Computed values

[RPBE against the same mixture] ZnSc2Se4 spinel, compare: mixture: energy in RPBE above the mixture of its competing phases = 20 meV per atom
[RPBE against the same mixture] Mn2CuGa (space group P4/nmm), compare: mixture: energy in RPBE above the mixture of its competing phases = -11 meV per atom
[RPBE against the same mixture] YMgPd2 (space group Fm-3m), compare: mixture: energy in RPBE above the mixture of its competing phases = 16 meV per atom
[RPBE against the same mixture] ordered WTe1.5Se0.5 (space group R3m), compare: mixture: energy in RPBE above the mixture of its competing phases = 30 meV per atom
[RPBE against the same mixture] Ba1 Cu2 Sn2 (space group C2/m), compare: mixture: energy in RPBE above the mixture of its competing phases = 5 meV per atom
[RPBE against the same mixture] MgNb2N4 (space group Cc), compare: mixture: energy in RPBE above the mixture of its competing phases = 12 meV per atom
[RPBE against the same mixture] Ba3 Cu1 O5 Sr1 (space group Cmcm), compare: mixture: energy in RPBE above the mixture of its competing phases = 28 meV per atom
[RPBE against the same mixture] K4 O4 Rh1 (space group I4/m), compare: mixture: energy in RPBE above the mixture of its competing phases = -123 meV per atom
[RPBE against the same mixture] Lu1 N1 S2 Zr1 (space group P21/c), compare: mixture: energy in RPBE above the mixture of its competing phases = 99 meV per atom
[RPBE against the same mixture] CsRb4F5 (space group C2/m), compare: mixture: energy in RPBE above the mixture of its competing phases = 29 meV per atom
[RPBE against the same mixture] Ag1 Mg1 Sb1 (space group Cmcm), compare: mixture: energy in RPBE above the mixture of its competing phases = 64 meV per atom
[RPBE against the same mixture] NaAlSi2O6 jadeite, compare: mixture: energy in RPBE above the mixture of its competing phases = 71 meV per atom
[RPBE against the same mixture] BaGdThAs3 (space group P3m1), compare: mixture: energy in RPBE above the mixture of its competing phases = 35 meV per atom
[RPBE against the same mixture] CsGeF3 (space group R3m), compare: mixture: energy in RPBE above the mixture of its competing phases = 5 meV per atom
[RPBE against the same mixture] Ca2 O6 Sr1 W1 (space group R3), compare: mixture: energy in RPBE above the mixture of its competing phases = 37 meV per atom
[RPBE against the same mixture] ordered Au3Se0.5S1.5 (space group P1), compare: mixture: energy in RPBE above the mixture of its competing phases = 28 meV per atom